- amorphous Co85P15: r2SCAN (remark: a learned potential made the glass) Young's modulus 140.056 GPa
- Ti<sub>4</sub>Mn<sub>3</sub>Al in #123: r2SCAN Young's modulus 185 GPa, universal anisotropy index 0.14
- amorphous Fe<sub>68</sub>Al<sub>5</sub>B<sub>27</sub> alloy (at.%): r2SCAN (remark: a learned potential made the glass) Young's modulus 169.758 GPa
- amorphous Ti<sub>39</sub>Al<sub>30</sub>W<sub>25</sub>Ta<sub>6</sub> alloy (at.%): r2SCAN (remark: a learned potential made the glass; the density missed its lab check) Young's modulus 123.181 GPa
- amorphous Fe55B25Co20: r2SCAN (remark: a learned potential made the glass) Young's modulus 171.389 GPa
- amorphous Ni55Hf25Zr20: r2SCAN (remark: a learned potential made the glass; the density missed its lab check) Young's modulus 82.721 GPa, mean coordination by solid-angle shells 12.003, mean bond length by solid-angle shells 2.801 Å
- amorphous Fe<sub>71</sub>Ge<sub>6</sub>B<sub>23</sub> alloy (at.%): r2SCAN (remark: a learned potential made the glass) Young's modulus 153.853 GPa
- amorphous Fe69Co18B13: r2SCAN (remark: a learned potential made the glass) Young's modulus 143.489 GPa